First-principles data

We ran LAK on YIn2ScN4 (No. 6) (keeping the YIn2GaN4 lattice) and found that its calculated band gap is 1.78 eV. When LiCuGa2Se4 (No. 82) ([110] axis strained uniaxially by -0.75%) is calculated with HISS, the calculated band gap is 2.59 eV. When D019 WCo3 ((0001) biaxial strain, ε = -2%) is calculated with DFT-PBEsol (remark: without LO-TO splitting), the highest zone-center phonon frequency is 335 cm⁻¹. When ScMo5 (No. 12) (under an applied pressure of 12 GPa) is calculated with DFT-PBEsol (remark: without LO-TO splitting), the highest zone-center phonon frequency is 318 cm⁻¹. We ran DFT-PBEsol on Nb5Pb (No. 10) (remark: doubtful: it relaxed to a cell whose proportions differ from the given one's by over 8%) and found that its density of states within about 0.4 eV of the Fermi level is 0.815 states/eV per atom and its highest zone-centre vibration of the computed cell is 236.9 cm⁻¹. We ran DFT-r2SCAN on YSc3In2N6 (No. 156) ((10-10) biaxial strain, ε = +1.5%) and found that its volume is 12.6 Å³ per atom. We ran PBE0 on BeHg4Se5 (No. 82) (+2% biaxial (001) strain at constant perpendicular cell length) and found that its calculated smallest direct gap is 1.067 eV. When Al2Ga2SbAs3 (Pmm2) (+0.75% biaxial strain in the (001) plane) is calculated with rSCAN, the calculated smallest direct gap is 0.939 eV. We ran r²SCAN+SOC on Sn2Pb3S3Se2 (R-3m) and found that its volume is 26.7 Å³ per atom. We ran SevenNet-l3i5 (machine-learned potential) on Ti4C2PS (No. 187) and found that its formation energy is -1.20 eV per atom. When rubidium hexabromotitanate(IV) (Rb2TiBr6) (No. 87) is calculated with DFT-PBEsol, the lowest optical phonon at the zone centre (negative if imaginary) is 18.31 cm⁻¹, the mean electronic relative permittivity is 4.335 and the long-wavelength refractive index (mean over directions) is 2.082. We ran DFT-r2SCAN on LiBaAs (No. 194) and found that its volume is 27.3 Å³ per atom. We ran r²SCAN0 on CsZnAs (C2/m) and found that its calculated band gap is 2.59 eV. We ran r²SCAN+SOC on YZr3 (P4/mmm) and found that its formation energy is 0.10 eV per atom. We ran DFT-r2SCAN on magnesium selenide (MgSe) (No. 160) ([1-100] axis strained uniaxially by -1.6%) and found that its mean transverse strain is 0.547 %. When CuAgBi (No. 186) is calculated with PET-OMAD-S (machine-learned potential) (remark: doubtful: it relaxed to a cell whose proportions differ from the given one's by over 8%; without LO-TO splitting), the highest zone-center phonon frequency is 160 cm⁻¹.